Simulation summary

| Formula | Space group | Case | experiment | Method | Remark | Theoretical band gap [eV] |
|---|---|---|---|---|---|---|
| SiO2 | C2 | -0.75% uniaxial strain along [100] | unstrained SiO2 (phase not stated): band gap 9.0 eV (indirect) | PBE0 | - | 8.34 |
| BaAg2Se2 | I41/amd | - | - | vdW-DF-cx | - | 1.79 |
| CuHg3Al8 | Pm-3m | - | - | DFT (PBEsol) | - | 0.00 |
| Er₂AsO₂ | I4/mmm | - | - | DFT (PBEsol) | - | 0.00 |
| Au₂CuSn | R3m | biaxial ε_∥ = -1.5%, (101̄0) plane | - | vdW-DF-cx | - | 0.00 |
| ZrTiPt2Si2 | P-4m2 | -0.8% biaxial strain in the (100) plane | - | PBEsol+DMFT | - | 0.93 |
| L12 Pt₃Ag | Pm3̄m | uniaxial strain ε = +2% along [110] | - | DFT (r2SCAN) | - | 0.00 |
| Al₆C₃TeS₂ | C2 | - | - | PBE0 | doubtful | 1.28 |
| ordered CsKCdTe₁.₅Se₀.₅ | C2 | - | - | DFT (LDA) | - | 0.65 |
| Hf₂SnSb₃ | P4̄m2 | biaxial ε_∥ = +2.25%, (100) plane | - | N12 | - | 0.00 |
| ordered AlP₀.₆As₀.₄ | C2 | fixed Ga₅P₃As₂ cell | - | hybrid DFT (HSE06) | - | 2.17 |
| IrRhZnSn | F-43m | on the lattice of IrRhZnGa | - | r2SCAN+rVV10+SOC | - | 0.00 |
| 8H-SiC | - | biaxial ε_∥ = -0.5%, (0001) plane | unstrained SiC (8H, P63mc): band gap 2.86 eV (indirect, exciton gap) | TASK | - | 2.40 |
| Y2LaSi6 | P6/mmm | - | - | DFT (r2SCAN) | - | 0.00 |
| KPbIrH6 | P3m1 | - | - | hybrid DFT (HSE06) | - | 2.76 |
| VRuIr₂O₈ | Immm | - | - | hybrid DFT (HSE06) | - | 0.00 |